First-principles data

r2SCAN meta-GGA predicts that the (001) surface of Au6Ag5Ge [Immm] (18.3 Å film) has a work function of 4.55 eV.

DFT (PBEsol) gives a (101)-cut slab of ZrTiAg (about 10 Å thick, with Li for the outermost Ag) a net moment of 0.11 μB per atom.

DFT (PBEsol) gives HfPt$_2$O$_6$ [P-31m] a shear modulus (Hill average) of 94.36 GPa, a Young's modulus (Hill average) of 248.3 GPa, an elastic constant C11 of 398.1 GPa, an elastic constant C12 of 201.9 GPa and an elastic constant C13 of 186.1 GPa.

SG4 gives a (10-10)-oriented surface of Pt$_3$SeTe$_5$ [P31m] (6.0 Å film) (remark: doubtful: it includes the strain energy of another functional's geometry) a surface energy of 0.87 J/m².

DFT (PBEsol) predicts that a Se$_{\mathrm{S}}$ center in V$_2$CS [R-3m] (1 in 7) has a density of states within about 0.4 eV of the Fermi level of 0.667 states/eV per atom.

r²SCAN+D3(BJ)-ATM predicts that MgZn$_2$V$_2$O$_8$ [C2/m] has an energy of formation of -2.37 eV per atom.

HSE06 hybrid DFT predicts that a neutral Mg-on-Pd antisite in Mg3Pd2AuGa3 [P-62m] (27-atom cell) (remark: doubtful) has a density of states within about 0.4 eV of the Fermi level of 0.244 states/eV per atom.

HSE06 hybrid DFT predicts that chalcopyrite CuBSe$_2$ [I-42d] has a computed widest gap near the Fermi level of 2.424 eV and a computed gap between filled and empty levels of 2.424 eV.

HSE06 hybrid DFT gives an Au$_{\mathrm{W}}$ center in WP$_2$ [Cmc2$_1$] (1 in 12) a substitution energy of 3.89 eV.

PET-OMAD-S (machine-learned potential) predicts that InGa3Al4N6P2 [Cm] has an energy of formation of -0.61 eV per atom.

r2SCAN meta-GGA predicts that a neutral La$_{\mathrm{Hf}}$ center in NaLaHf$_2$O$_6$ [Imm2] (30-atom cell) has a net spin moment of the cell of 1 μB and a largest spin moment on one atom of 0.442 μB.

DFT (PBEsol) predicts that a (110)-oriented surface of ordered Mg$_{0.5}$Zn$_{0.5}$Sc [P4mm] (8.9 Å film) has a surface energy of 1.14 J/m².